DFT results

- Si dangling bond (three O back bonds) near the SiO2/Si(001) interface (model 3), 3.6 Å into the amorphous SiO2 from interface 2, total charge 0, reaction: Si• + HF → Si-F + H: r2SCAN meta-GGA (remark: one path at one site in one model; the released atom ends up bonded, not free; not checked against measurements) Ea (forward) 1.01 eV
- oxygen vacancy near the a-SiO2/a-InGaZnO4 interface, 1.6 Å into the amorphous SiO2 from interface 1, total charge 0, reaction: the O vacancy + H2 → 2 H on its cations: r²SCAN+rVV10 (remark: one path at one site in one model; the bonds that change differ from those named; may include a change elsewhere in the stack; not checked against measurements) Ea (forward) 1.63 eV, reverse barrier 2.05 eV, energy of reaction (final minus initial state) -0.42 eV
- Si dangling bond back-bonded to three C atoms near the interface of SiO2 on the polar (0001) and (000-1) faces of 4H-SiC, 0.8 Å into the 4H-SiC from interface 1, the Si face, (0001), of 4H-SiC against SiO2, total charge 0, reaction: Si-Cl + H2O → Si-OH + HCl: HSE06 hybrid DFT (remark: one path at one site in one model; an end point may not be fully relaxed; not checked against measurements) Ea (forward) 1.69 eV, reverse barrier 1.92 eV, energy of reaction (final minus initial state) -0.23 eV
- Si₂O≡Si• centre near the interface of SiO2 on Si0.75Ge0.25(001) pseudomorphically strained to Si, 0.7 Å into the Si0.75Ge0.25 from interface 2, total charge 0, reaction: Si• + H2O → Si-OH + H: RPBE (remark: one path at one site in one model; the released atom ends up bonded, not free; not checked against measurements) Ea (forward) 0.06 eV, reverse barrier 1.05 eV, energy of reaction (final minus initial state) -0.99 eV